Computed values

formula & space group & system & functional & remark & result \\
\hline
arsenic dangling bond backed by two gallium atoms in the vicinity of the interface of Al2O3 with arsenic-terminated GaAs(001) & - & 0.7 Å into the GaAs from interface 1, the upper As-terminated (001) face of GaAs against Al2O3, total charge +1, reaction: As-H + H in a bond of the channel → bare As + H2 & HISS & one path at one site in one model; the bonds that change differ from those named; an end point may not be fully relaxed; more than one step, with one saddle converged; not checked against measurements & saddle-point energy referenced to the lone neutral dangling bond, a free H2 molecule and a hole at the GaAs VBM 0.50 eV \\
reaction cyclo[CH2CH2CHCHCH]* → CpH* + H* on Al-terminated γ-TiAl(110) & - & - & optB88-vdW//rev-vdW-DF2 & not checked against measurements & ΔEr (each adsorbed species calculated separately) 0.03 eV \\
the gas-phase reaction HiPr-amd → CH3CH(CH3)NHC(CH3)N + CH3CHCH3 & - & HiPr-amd: N,N'-diisopropylacetamidine & a collision-limit estimate on PBE0-D3(BJ) with Lindemann falloff & not checked against measurements & log10 of the upper-bound rate coefficient in s⁻¹ (300 °C, 100 Pa N2 buffer gas) -7.4 \\
antipolar Pbca phase of Hf0.5Zr0.5O2 with 6.25% Ti substitution on the cation sublattice & - & in-plane cell vectors of the polar phase's (001) plane scaled by -1% biaxial strain, own orientation of lowest energy, one special quasi-random Hf15Zr15Ti2O64 cell & r2SCAN & not checked against measurements & energy relative to the polar orthorhombic Pca2_1 film -15.7 meV per formula unit \\
one Re atom on free-standing pristine monolayer 1T-PtSe2 & - & where it lands, in a periodic sheet of 48 atoms & r²SCAN+rVV10 & - & highest occupied eigenvalue aligned to the electrostatic vacuum potential on the atom's side -5.22 eV; bottom empty electronic level, measured from the vacuum level on the side where the atom sits -4.80 eV \\
Si2N2O & Cmc21 & Fe_Si defect, charge +1, spin 3/2, about C1 symmetry, nucleus: Si with 1 O at 1.61 Å and 3 N at 1.71 to 1.76 Å, 2.99 Å from the atom with the most spin & PBEsol on HSE06 geometries & the ground state is unsure & site spin magnetisation (Voronoi-cell integration) 0.014 electrons \\
the gas-phase dissociation MgCpH → MgH + Cp & - & - & ωB97M-V//ωB97X-D3(BJ) & not checked against measurements & bond dissociation energy (BDE) at 0 K 3.71 eV \\
bare W(110) & - & reaction [C3H8N]* + HfCp(NMe2)3 → NMe2* + [C3H8N]Hf(C5H5)(NMe2)2* (HfCp(NMe2)3 = (cyclopentadienyl)tris(dimethylamido)hafnium) at a full inhibitor layer of trimethylamine (bound by NMe3 → C3H8N* + ½ H2; 3.4 per nm²), less one molecule per cell,, 1.48 nm² cell & optB88-vdW//r²SCAN+rVV10 & not checked against measurements; a product has no bond to the surface, and might desorb & energy of the adsorbed products relative to the separated reactants -0.16 eV \\
Al3Zr4 & P6/mmm & 0.2 at.% Al-rich & PBEsol + dilute-defect thermodynamics & the same calculation in r2SCAN missed its lab check on diffusion in compounds; a lower path may exist & effective activation energy of Al vacancy diffusion along the c axis at 300 °C (formation + migration) 9.15 eV; Ea = E_f + Em for diffusion along [001] mediated by Zr antisite-vacancy pairs at 300 °C, effective value 10.51 eV; effective Ea of diffusion by the divacancy mechanism at 300 °C, c direction, sum of formation and migration energies 6.43 eV; c-axis effective activation energy for diffusion mediated by Al interstitials at 300 °C, E_f + Em 4.26 eV; c-axis effective activation energy for diffusion mediated by Zr interstitials at 300 °C, E_f + Em 6.05 eV \\
amorphous multicomponent oxide with In, Ga and Zn cations in a mole ratio of 2:1:2 & - & Ga atom (bonded to 4 O; 2.33 Å from the defect) at interstitial H (charge +1; as a hydroxyl; nearest metals Ga at 2.3 Å, Ga at 2.3 Å, Zn at 2.7 Å, In at 2.8 Å and Zn at 3.0 Å) & r2SCAN & such values missed their lab check; a learned potential made the glass & quadrupole interaction constant C_Q of the ⁷¹Ga nucleus -12.8 MHz; electric-field-gradient (EFG) asymmetry η 0.50 \\
pair of neutral Ar and Ag atoms in vacuum & - & energies in the center-of-mass system, collision at zero impact parameter, lowest state found & scalar-relativistic MP2 & not checked against measurements & distance of closest approach r0 at E = 1 eV 2.216 Å; distance of closest approach r0 at E = 3 eV 1.914 Å; distance of closest approach r0 at E = 10 eV 1.612 Å; distance of closest approach r0 at E = 30 eV 1.341 Å; distance of closest approach r0 at E = 100 eV 1.045 Å; distance of closest approach r0 at E = 300 eV 0.809 Å \\
NbHg3F6 & P-31m & DFT-r2SCAN optimised crystal structure & r²SCAN + Boltzmann transport with a constant relaxation time & this method missed its lab check on Hall coefficients for a constant mean free path; without dispersion, so weakly bound layers or chains may lie too far apart; the mean Hall coefficient's sign depends on the scattering that is assumed; may not be converged; so anisotropic that a polycrystal's value can lie far from the mean; numerically unsure, as it hardly conducts in one direction & ordinary low-field Hall coefficient RH for B ∥ a at 295 K (negative for electrons) 1.26 ×10⁻¹⁰ m³/C; ordinary Hall coefficient R0 in the low-field limit (T = 295 K, H ∥ c, negative for electrons) -2.13 ×10⁻¹⁰ m³/C; directional mean of the ordinary Hall coefficient for ωcτ ≪ 1 at 295 K (RH < 0 for electrons) 0.132 ×10⁻¹⁰ m³/C \\